crystal	case	theory	remark	initial-state O 1s binding-energy shift (relative to its element's mean in the defect-free film) [eV]	initial-state O 1s binding-energy shift (relative to the same atom without the defect) [eV]
amorphous InGaZnO4	O atom (bonded to 1 In and 2 Ga; 3.88 Å from the defect) at interstitial H (charge -1; as a hydroxyl; nearest metals In at 2.5 Å, Ga at 2.6 Å, Ga at 2.7 Å, In at 2.8 Å and Ga at 2.9 Å)	DFT (r2SCAN)	not checked against measurements; a learned potential made the glass; metals trap two of the electrons, and in HSE06 such forms are almost never as stable as charge +1; without the cell's charged background, about 0.2 eV higher per unit of positive charge; with the core hole its sign may differ	0.43	-0.04